DFT results

gas-phase dissociative electron attachment e⁻ + Ir(allyl)2 → Ir(allyl) + allyl⁻; B2GP-PLYP-D3(BJ)//ωB97X-D3(BJ) (remark: not checked against measurements); thermochemical threshold E$_{th}$(0 K): 3.12 eV
the gas-phase dissociative electron attachment e⁻ + CuCp(PMe3) → Cu(PMe3)⁻ (as loosely held pieces) + Cp; PBE0-D3(BJ)//ωB97X-D3(BJ) (remark: not checked against measurements); thermochemical threshold E$_{th}$(0 K): 3.06 eV
gas-phase dissociative electron attachment e⁻ + Ta(NtBu)(NMe2)3 → Ta(NtBu)(NMe2)2 + NMe2⁻; B2GP-PLYP-D3(BJ)//ωB97X-D3(BJ) (remark: not checked against measurements); thermochemical threshold E$_{th}$(0 K): 3.65 eV
gas-phase ion-pair formation e⁻ + InMe(OH) → In(OH)⁺ + CH3⁻ + e⁻; r²SCAN-D4//ωB97X-D3(BJ) (remark: not checked against measurements); thermochemical threshold E$_{th}$(0 K): 9.72 eV
gas-phase dissociative electron attachment e⁻ + TiF4(PMe3) → TiF3(PMe3)⁻ + F; B2GP-PLYP-D3(BJ)//ωB97X-D3(BJ) (remark: not checked against measurements); thermochemical threshold E$_{th}$(0 K): 5.21 eV
the gas-phase dissociative ionization e⁻ + SiCl3Br → SiCl2Br⁺ + Cl + 2 e⁻; B2GP-PLYP-D3(BJ)//ωB97X-D3(BJ) (remark: not checked against measurements); thermochemical threshold E$_{th}$(0 K): 12.27 eV
the gas-phase dissociative ionization e⁻ + GeMe3(iPr) → GeMe2(iPr)⁺ + CH3 + 2 e⁻; B2GP-PLYP-D3(BJ)//ωB97X-D3(BJ) (remark: not checked against measurements); thermochemical threshold E$_{th}$(0 K): 9.54 eV
the gas-phase dissociative electron attachment e⁻ + AlCl2(StBu) → AlCl(StBu)⁻ + Cl; r²SCAN-D4//ωB97X-D3(BJ) (remark: not checked against measurements); thermochemical threshold E$_{th}$(0 K): 3.07 eV